RhNi3Al4 (1 1 0) (space group P4/mmm), 8.2 Å film; PBEsol; work function: 4.84 eV
FeCo5Al6 (space group Cmmm), neutral Fe-on-Co antisite (Fe_Co) (site 2 of 3), 36-atom cell; PBEsol; mean radial displacement of the defect's first coordination shell (positive outward): -0.012 Å; largest displacement of a host atom: 0.017 Å
post-perovskite calcium tin oxide (1 1 0), 9.0 Å film; LDA; calculated direct gap E_g,dir: 1.500 eV
MnBiO4 (0 1 0) (space group Cmmm), 6.7 Å film; r2SCAN+rVV10; work function: 6.49 eV
MgPb4S2Se3 (11-20) (space group R3m), 4.2 Å film; TASK (remark: doubtful: the cells may differ in a second way, such as a distortion that only some of them made, so their differences needn't come from the stated change); calculated electronic band gap: 3.17 eV
LaRhIn (10-10) (space group P-62m), 6.5 Å film; MS0 (remark: doubtful: it includes the strain energy of another functional's geometry); γ_surf: 1.08 J m-2
NiAs-type PtSn, vanadium incorporated on the Sn sublattice, 1 in 16; r2SCAN (remark: doubtful: the run may have ended in a false, metastable or unconverged electronic or spin state); cell length a: 4.125 Å; cell parameter along the c axis: 5.470 Å; mean distance between the dopant and its 6 nearest neighbours: 2.719 Å; per-atom volume change ΔV/V_0: -0.625 %
Cs3PtO4 (space group I4/mmm), Se substituting for O, 1 in 16; PBEsol (remark: doubtful: the cell isn't fully relaxed); substitution energy E_sub: 1.83 eV
W2S3Se (space group P3m1), Cl substituting for Se, 1 in 4; r2SCAN (remark: doubtful: it includes the strain energy of another functional's geometry); substitution energy E_sub: 1.01 eV
B6P5N (space group P-62m); GFN1-xTB (tight binding); cell volume per atom: 15.5 Å^3/atom
Al2Te5 (space group C2/m), two-dimensional crystal, 3 layers; HSE06+D3; ionisation energy: 5.19 eV
MgTi2C (space group P63/mmc), neutral Mg vacancy (V_Mg), 32-atom cell; r2SCAN; density of states N(E) averaged over approximately E_F ± 0.4 eV: 0.689 states/eV per atom
lead monoxide (PbO) (space group P63mc), Bi incorporated on the Pb sublattice (Bi_Pb) (site 2 of 2), 1 in 16; r2SCAN+rVV10; cell length a: 3.983 Å; cell parameter along the c axis: 12.10 Å; mean distance between the dopant and its 4 nearest neighbours: 2.199 Å; per-atom volume change ΔV/V_0: -0.743 %
Sc3Ir2Cu (space group Cmmm); r2SCAN+SOC (remark: doubtful: it includes the strain energy of another functional's geometry); ΔH_f: -0.86 eV atom⁻¹
In2Al3BAs6 (space group Cm); r2SCAN; cell length a: 13.37 Å; lattice constant b: 3.999 Å; cell parameter along the c axis: 11.43 Å
BaMg6Ag4 (space group P-6m2); LDA; density of states N(E) averaged over approximately E_F ± 0.4 eV: 0.534 states/eV per atom